First-principles data

Compound, Symmetry, Method, Remark, Result
hexagonal PbZnTe2, #187, PET-MAD-S 1.6+D3(BJ) (machine-learned potential), without LO-TO splitting, ω_max(Γ) 230 cm⁻¹
TbNi9Ge4, I4/mcm, PBE, -, ΔH_f -0.39 eV per atom